Computed values

Calculations on SrMgSn(PO4)2 in P-1 with HSE06 yield a theoretical band gap of 4.6 eV.

With r2SCAN+U, we obtain for NaCeTiO4 in P4/nmm an electrons per atom (filled shells, O 2p) of 4.9 and a band centre from the valence band top (filled shells, O 2p) of -4.76 eV.

Calculations on ScHfZrCu in P4mm with r2SCAN yield a shear modulus of 45.2 GPa, a Young's modulus of 116 GPa, a Poisson ratio of 0.28, a density of 7.74 g/cm³, a hydrostatic bulk modulus of 89.0 GPa and a universal anisotropy index of 0.34.

Calculations on Rb3Au3Bi2 in R-3m with r2SCAN+rVV10 yield a volume of 33 Å³ per atom.

Calculations on La3Ni13B2 in P6/mmm with r2SCAN (remark: metallic, and in good metals electrons carry most of the heat) yield a bulk over shear modulus of 2.21, a longitudinal sound speed of 5.38 km/s, a transverse sound speed of 2.86 km/s, a mean sound speed of 3.19 km/s, a Debye temperature of 402 K and a minimum lattice thermal conductivity of 1.1 W/(m K).

With r2SCAN, we obtain for Sr2P4O12·6H2O in P-1 an elastic constant (C44) of 21.7 GPa, an elastic constant (C55) of 21.4 GPa, an elastic constant (C66) of 22.7 GPa, an elastic constant (C14) of 1.0 GPa, an elastic constant (C15) of -4.5 GPa and an elastic constant (C16) of 2.8 GPa.

Calculations on HgIn3F3 in P21/m with r2SCAN+rVV10 yield a mean Bader charge (Hg) of -0.36 e, a mean Bader charge (In) of 0.94 e and a mean Bader charge (F) of -0.82 e.

Calculations on LaYRh2 in P4/mmm with r2SCAN yield a permittivity at 633 nm (ε1) of -2.6 and a permittivity at 633 nm (ε2) of 13.

With r2SCAN, we obtain for CaAg2V4O12 in P4/nbm a hole mass (in the ab plane) of 5.5 m_e and a hole mass (along c) of 4.9 m_e.

Calculations on antiperovskite Lu3AlC in Pm-3m with r2SCAN yield a colour CIELAB (L*) of 72, a colour CIELAB (a*) of 1, a colour CIELAB (b*) of -8 and a colour CIELAB (C*) of 8.

With r2SCAN, we obtain for SrAg2Zn9 in R-3m a mean Bader basin volume (Sr) of 17.3 Å³, a mean Bader basin volume (Ag) of 20.1 Å³ and a mean Bader basin volume (Zn) of 15.4 Å³.

Calculations on Y3PtAgAuIn3 in P-6 with r2SCAN yield a unscreened plasma energy of free electrons of 3.73 eV, a least unscreened plasma energy over polarisations of 2.49 eV, a lowest plasmon of 12.40 eV, a plasmonic quality −ε1/ε2 at 633 nm of 0.07, a sunlight absorbed by an opaque piece of 42 % and a daylight through a 10 nm film of 26 %.

Calculations on Cs3InS3 in C2/m with r2SCAN+rVV10 yield an energy above hull of 0.0 meV/atom, a cohesive energy of 3.35 eV/atom and a density of 3.94 g/cm³.

With r2SCAN, we obtain for LaWN3 in R3m a distance to the next valence band of 0.25 eV.

Calculations on Ni2PdPt3 in P4/mmm with r2SCAN yield a width of hyperbolic range of 0.00 eV and a mean interband ε2 from 800 to 2500 nm of 53.

Calculations on double perovskite Sr2InIrO6 with r2SCAN shifted to the HSE06 gap yield a refractive index at 589 nm (at 53° from a) of 2.19, a refractive index at 589 nm (at 42° from c) of 2.33 and a refractive index at 589 nm (at 47° from b) of 2.69.